First-principles data

DFT (r2SCAN) run on Cu diffusion along the (11-21)[1-100] symmetric tilt grain boundary in hcp Ru (remark: this method missed its lab check) finished: segregation energy from its most stable site in bulk Ru (negative if bound) = -0.54 eV